DFT (PBEsol) predicts that As1 Cu1 F3 Li4 in P6/mmm (uniaxial strain ∥ [0001]: +2.25%) (remark: doubtful: the cell may not be fully relaxed) has a ΔE vs. the undeformed cell of 1.707 meV/atom and a uniaxial stress (tension positive) of 2.191 GPa.

DFT (PBEsol) gives chalcopyrite lithium indium ditelluride (+4.5% (001) biaxial strain) a ΔE vs. the undeformed cell of 9.328 meV/atom and an average in-plane stress (tensile positive) of 0.922 GPa.

SevenNet-0 (machine-learned potential) gives BaSrBi in I4/mmm (-1% biaxial strain in the (001) plane) a ΔE vs. the undeformed cell of 0.631 meV/atom and an average in-plane stress (tensile positive) of -0.236 GPa.

DFT (PBEsol) gives Ba3ZrTi2O9 in P4mm (+2% uniaxial strain along [100]) a ΔE vs. the undeformed cell of 3.647 meV/atom and a uniaxial stress (tension positive) of 4.552 GPa.